DFT results

[r²SCAN] Pt5 Yb1 in P6/mmm, hexagonal, +1.6% uniaxial strain along [0001] (remark: doubtful: two programs disagree under PBEsol): DOS near E_F (about ±0.2 eV) = 0.579 states/eV per atom, E_strained − E_unstrained = 4.393 meV per atom
[HSE06] As1 Be1 P1 Rb4 in R3m, rhombohedral: theoretical density = 2.880 g/cm³, average nearest-neighbor distance = 2.860 Å, a-axis length = 5.892 Å, length of lattice vector c = 26.28 Å, avg. 1NN shell distance (Rb site) = 3.949 Å
[r²SCAN] α-strontium aluminate, -0.5% biaxial strain in the (100) plane: conduction-band effective mass = 0.43 m0
[r²SCAN] Hf2 N5 Ru3 in I4/mmm, tetragonal: net spin moment = 0.22 Bohr magnetons per atom
[rev-vdW-DF2] Pt1 S4 Se2 Ta2 in C2/m, monoclinic, at 3 GPa: DOS near E_F (about ±0.2 eV) = 0.158 states/eV per atom
[MACE-MPA-0 (machine-learned potential)] V2Mn3CoGe2 in R3m: average volume per atom = 11.9 Å^3/atom
[MS0] Br5 I1 Mg2 Mn1 in Cm, monoclinic, spins alternating (010) planes (remark: doubtful: it includes the strain energy of another functional's geometry): energy difference ΔE with respect to the ferromagnetically initialised state = -4.30 meV per Mn atom
[PBEsol] MnFe3 in R-3m, +2.4% uniaxial strain along [0001], other dimensions held: net spin moment = 1.82 Bohr magnetons per atom
[r²SCAN] Co1 Ni1 Si2 Zr2 in C2/m, monoclinic: average volume per atom = 14.7 Å^3/atom
[HSE06] Al3 Cu1 Mo2 in P4/mmm, tetragonal: bulk modulus = 141 GPa
[PET-OMat-S+D3(BJ) (machine-learned potential)] Au2 F12 Mg1 in P-4m2, tetragonal, at 1 GPa: average volume per atom = 15.0 Å^3/atom
[TM] Ni3 Pt1 Si2 in P-6m2, hexagonal, at 1.5 GPa: average volume per atom = 11.7 Å^3/atom